First-principles data

At the r2SCAN level, a Si dangling bond (backed by three C) with added NH2 near the interface of Al2O3 on 4H-SiC(0001) (0.9 Å into the 4H-SiC from interface 1, the Si face, (0001), of 4H-SiC against Al2O3) (remark: one site in one model; the passivant also bonds to other atoms; its depth differs with its charge; this method missed its lab check) shows a N–H separation at charge state 0 of 1.024 Å, a harmonic N–H stretching wavenumber in charge state 0 of 3310 1/cm, an anharmonic ν̃(N–H) stretch, charge state 0 of 3110 1/cm, a N-D stretch frequency in the harmonic approximation, charge state 0 of 2419 1/cm and a ν_anh(N-D), charge 0 of 2313 1/cm.